Calculated properties

At the r²SCAN level, one hydrogen atom at an oxygen vacancy site in amorphous InGaZnO$_4$ with a low density of 5.24 g/cm³ (charge +1, with H bonded to Zn at 1.65 Å, In at 1.83 Å, and 2.75 Å from the nearest O) (remark: a learned potential made the glass; this method's wavenumbers just missed their lab check) shows a highest-frequency H vibrational mode (harmonic) of 1677 cm-1 and a Bader charge of H of -0.39 e.